Computed values

tetragonal Pt4Rh4Cr (No. 139)
functional: DFT-r2SCAN
ΔH_f: -0.16 eV per atom

YPd6Ga4 (P-6m2)
functional: DFT-r2SCAN
ΔH_f: -0.79 eV per atom